First-principles data

According to DFT-r2SCAN, a random alloy of Y₀.₇₅Sc₁.₂₅O₃ (No. 206) has a V/N of 13.0 Å^3/atom. At the DFT-r2SCAN level, a random alloy of Cu0.25Ag0.75AlS2 (I-42d) shows a V/N of 20.5 Å^3/atom. At the r2SCAN+U level, a random alloy of BaMo₀.₂Sn₀.₈(PO₄)₂ (No. 12) shows a V/N of 14.2 Å^3/atom. According to DFT-r2SCAN, a random alloy of Co₂Mn₀.₂₅V₀.₇₅Al (No. 225) has a V/N of 11.6 Å^3/atom.